First-principles data

formula & symmetry & case & theory & remark & result \\
\hline
an antiparallel bilayer of Bi2Se3 in AbCaB CbAcB stacking & - & sites lettered from the bottom, anions in capitals & optB86b-vdW & not checked against measurements & potential step (top vacuum minus bottom vacuum) 24.2 mV; frequency of the shearing vibration between rigid layers 12.1 cm^-1; rigid-layer LBM frequency 19.8 cm^-1; change in average atomic-site electrostatic potential from the bottom layer to the top layer 18.8 mV \\
monoclinic HfO2 & P2_1/c, #14 & tungsten-for-hafnium substitution, in the q = +2 charge state & r2SCAN + T-matrix & not checked against measurements; the defect's scattering is probably a little low; a charged defect's resonance can depend on the cell's size; the change in the bonds probably reaches beyond the atoms calculated; the host's anharmonic force constants fit less well than usual & lowest resonant phonon-scattering frequency, sharp or broad, from the scattering phase shifts 8.0 THz \\
bare Ir(111) & - & surface Ir atom (bonded to 9 Ir, and to Ni of the adsorbate; level with the adsorbate-free surface's top heavy atom) beside the adsorbed product of the step Ni(CO)4 → Ni(CO)3* + CO*, coverage 0.98 per nm² & RPBE ΔSCF on r2SCAN+rVV10 geometries & its lab check passed, but had no case like this; the product may have lower forms & binding energy of the Ir 4f7/2 photoemission line (zero at the Fermi level, calibrated using one measured line) 60.37 eV; Ir 4f7/2 CLS relative to the substrate component -0.43 eV \\
amorphous In-Zn-O with In:Zn = 1:3 & - & In atom (bonded to 5 O; 3.89 Å from the defect) at an O vacancy (charge 0; the missing O was bonded to 4 Zn; nearest metals Zn at 1.2 Å, Zn at 1.5 Å, Zn at 2.6 Å, Zn at 3.0 Å and Zn at 3.0 Å) & HSE06 on r2SCAN geometries & such values missed their lab check, which had only other elements; a learned potential made the glass; it may ionize in a larger cell; includes a lasting rearrangement of the glass & ¹¹⁵In nuclear quadrupole coupling constant (C_Q) 153 MHz \\